Calculated properties

Gd6Ni2Sn (Immm), 119Sn Mössbauer spectrum by r2SCAN → ⟨δ⟩ relative to CaSnO$_{3}$ or SnO$_{2}$ 1.83 mm/s